Zn substituting for Cu at the Σ5 (210)[001] symmetric tilt grain boundary in fcc Cu, one Zn atom per 0.14 nm² of boundary, pulled along its normal at 0 K with the lateral lattice held, 30-site bicrystal 3.6 Å across at its narrowest with boundaries 12 Å apart, strain counted from the clean bicrystal's length
functional: r²SCAN
distance between the Cu-Zn neighbours that the load stretches most (at the highest stress): 3.43 Å
radius of the largest void at peak stress, measured to the nearest nucleus: 2.3 Å
largest lateral relative displacement of neighbouring atom pairs at maximum stress: 0.1 Å